Simulation summary

Ni2CuAl4 (space group Amm2), (010) surface, 5.5 Å film by DFT-PBEsol -> computed bandgap 0.00 eV
orthorhombic Co4La2Ba2O11 (space group Pmmm), neutral vacancy on the cobalt sublattice (6-fold site), 38-atom cell, from the pure elements by DFT-PBEsol -> E_form 1.89 eV
triclinic Pd5Pt4Ge4 (space group P-1), neutral vacancy on the germanium sublattice, 26-atom cell by HISS -> D(E) averaged from about 0.4 eV below to about 0.4 eV above EF 0.299 states/eV per atom
tetragonal AuAsO4 (space group I-4) by DFT-HSE06 -> volume 13.9 Å3/atom
monoclinic VHf2S4Se2 (space group C2/m) by optB86b-vdW -> magnetization M 0.11 μ_B/atom
Ba3Ga2, (110) film, about 12 Å thick, with Sr for the outermost Ba by DFT-r2SCAN -> D(E) averaged from about 0.2 eV below to about 0.2 eV above EF 0.766 states/eV per atom
orthorhombic Ga4Pd3IrCa2 (space group C222), tin replacing gallium (site 1 of 3), 1 in 12 by DFT-HSE06 -> substitution energy E_sub 0.26 eV
orthorhombic Li5NBr2 (space group Immm), (010) surface, 14.9 Å film by optB88-vdW (remark: doubtful: it includes the strain energy of another functional's geometry) -> E_surf 0.53 J/m²
monoclinic SnNb2O6 (space group C2/c) by DFT-HSE06 -> average distance from Nb to its 6 nearest neighbors 2.005 Å
θ-Al2O3 (space group C2/m), tungsten replacing aluminum (4-fold site), 1 in 12 by DFT-HSE06 -> a-axis length 11.40 Å, cell parameter along the b axis 2.925 Å, c-axis lattice parameter 5.919 Å, relative change in mean atomic volume 1.505 %
cubic Cu3AsS4 (space group P-43m) by DFT (LDA) -> D(E) averaged from about 0.4 eV below to about 0.4 eV above EF 0.376 states/eV per atom
tetragonal Co5Ir4 (space group I4/mmm), (110) surface, 11.0 Å film by optPBE-vdW -> magnetization M 0.88 μ_B/atom